Simulation summary

Q: What does PBEsol+DMFT give for rhombohedral Fe17Y2N3?
A: The maximum PM-phase persistent d-shell moment is 2.102 μB and the max. d-shell μ_inst is 2.553 μB.

Task: estimate the r2SCAN result for the point defect Pb_Zr in NbZrHf2N4 (R-3m) (1 in 4).
Answer: lattice constant a 3.222 Å, c-axis lattice parameter 31.59 Å, ⟨d_NN⟩ (dopant site, 6-fold coordination) 2.493 Å and relative change in volume per atom 2.759 %

Task: estimate the r2SCAN-L result for ordered NbAs0.375P0.625 (Pmm2).
Answer: density of states N(E) averaged over approximately E_F ± 0.4 eV 0.291 states/eV per atom

Q: What does r2SCAN give for Ga2Co3Ge2 (C2/m)?
A: The lattice constant a is 5.600 Å, the b-axis length is 11.50 Å, the c-axis lattice parameter is 3.888 Å, the density is 8.503 g/cm³, the mean nearest-neighbour distance is 2.380 Å and the mean Ge–neighbor distance (12 nearest neighbors) is 2.641 Å.

Q: What does r2SCAN give for the point defect Sn_Sb (4-fold site) in Ni4Y2GeSb3 (P-4m2) (1 in 12)?
A: The lattice constant a is 4.254 Å, the c-axis lattice parameter is 10.06 Å, the ⟨d_NN⟩ (dopant site, 4-fold coordination) is 2.475 Å and the relative change in volume per atom is -0.224 %.

Task: estimate the r2SCAN result for the point defect V_F^0 (site 1 of 3) in AgMg2F5 (Cmcm) (48-atom cell, from the pure elements).
Answer: defect formation enthalpy ΔH_f 5.72 eV

Q: What does r2SCAN give for Zr2Ru3NiSi2Ge (Amm2)?
A: The θ_D^el is 399.4 K.

Task: estimate the PBEsol+D3(BJ) result for the point defect Li_i^0 in Ga3AsSb2 (Pmm2) (24-atom cell, from the pure elements) (remark: doubtful: it includes the strain energy of another functional's geometry).
Answer: defect formation enthalpy ΔH_f -0.47 eV